At the r²SCAN+rVV10 level, SiH2(NHtBu)2 adsorbed on a free monolayer of WS2 (intact molecule, surface coverage 0.72 nm^-2) shows a shortest nonbonded distance from adsorbate H to surface S of 2.79 Å.